Simulation summary

When the reaction Si-N + HBr → Si-Br + H-N of one molecule with one Si-N bond in Si36N22C28H54 model of a-SiCN:H at 39 at% H (at one 1.77 Å bond picked for a low transition state, with the attacked Si bonded to 1 H, 1 N and 2 C, and the leaving N to 1 H and 2 Si at angles of 114° and 121° to the bond) is calculated with PBE0-D3(BJ) on r²SCAN+rVV10 geometries (remark: not checked against measurements; the glass is a bond-switching model), the energy of the molecule beside the bond before it reacts (relative to the free gas and the empty glass) is -0.46 eV.
We ran rev-vdW-DF2 on r²SCAN+rVV10 geometries on the reaction Si-O + H2O → Si-OH + H-O of one molecule with one Si-O bond in Hf2Si2O5N2 (amorphous) (at one 1.59 Å bond picked as typical, with the attacked Si bonded to 3 O and 1 N, and the leaving O to 2 Si at an angle of 171° to the bond) (remark: not checked against measurements; a learned potential made the glass; other bonds change too; the search is unsure in glasses with a metal) and found that its energy of the molecule beside the bond before it reacts (relative to the free gas and the empty glass) is -1.63 eV.
When the reaction Si-O + H2O → Si-OH + H-O of one molecule with one Si-O bond in Al2SiO5 (amorphous) (at one 1.57 Å bond picked for a low transition state, with the attacked Si bonded to 4 O, and the leaving O to 1 Si and 1 Al at an angle of 147° to the bond) is calculated with r²SCAN+rVV10 (remark: not checked against measurements; a learned potential made the glass; other bonds change too; the search is unsure in glasses with a metal), the energy of the molecule beside the bond before it reacts (relative to the free gas and the empty glass) is -1.05 eV.
When the reaction Si-O + NH3 → Si-NH2 + H-O of one molecule with one Si-O bond in carbon-doped oxide (SiCOH) with two CH3 for every three Si (amorphous Si27C18O45H54 model) (at one 1.64 Å bond picked for a low transition state, with the attacked Si bonded to 3 O and 1 C, and the leaving O to 2 Si at an angle of 130° to the bond) is calculated with r²SCAN+rVV10 (remark: not checked against measurements; the glass is a bond-switching model), the energy of the molecule beside the bond before it reacts (relative to the free gas and the empty glass) is -0.26 eV.
We ran r²SCAN+rVV10 on the reaction Ge-O + H2 → Ge-H + H-O of one molecule with one Ge-O bond in amorphous GeO2 (at one 1.74 Å bond picked as typical, with the attacked Ge bonded to 4 O, and the leaving O to 2 Ge at an angle of 126° to the bond) (remark: not checked against measurements; a learned potential made the glass) and found that its energy of the molecule beside the bond before it reacts (relative to the free gas and the empty glass) is -0.09 eV.
We ran r²SCAN on r²SCAN+rVV10 geometries on the reaction Si-N + CH3OH → Si-OCH3 + H-N of one molecule with one Si-N bond in amorphous SiN:H containing 20 at.% hydrogen (modeled as Si44N62H26) (at one 1.76 Å bond picked as typical, with the attacked Si bonded to 4 N, and the leaving N to 1 H and 2 Si at angles of 103° and 121° to the bond) (remark: not checked against measurements; the glass is a bond-switching model; other bonds change too) and found that its energy of the molecule beside the bond before it reacts (relative to the free gas and the empty glass) is 1.26 eV.
We ran r²SCAN+rVV10 on the reaction Si-CH3 + HF → Si-F + CH4 of one molecule with one Si-CH3 bond in amorphous hydrogenated silicon carbide (a-SiC:H) containing 42 at.% hydrogen (Si40C44H60 model) (at one 1.86 Å bond picked as typical, with the attacked Si bonded to 4 C, and the leaving C to 3 H and 1 Si at angles of 107°, 113° and 114° to the bond) (remark: not checked against measurements; the glass is a bond-switching model) and found that its energy of the molecule beside the bond before it reacts (relative to the free gas and the empty glass) is -0.09 eV.
When the reaction Si-O + HF → Si-F + H-O of one molecule with one Si-O bond in amorphous SiOₓ with x = 1.5 (modelled as Si44O66) (at one 1.66 Å bond picked for a low transition state, with the attacked Si bonded to 3 O and 1 Si, and the leaving O to 2 Si at an angle of 121° to the bond) is calculated with r²SCAN+rVV10 (remark: not checked against measurements; the glass is a bond-switching model), the energy of the molecule beside the bond before it reacts (relative to the free gas and the empty glass) is -0.54 eV.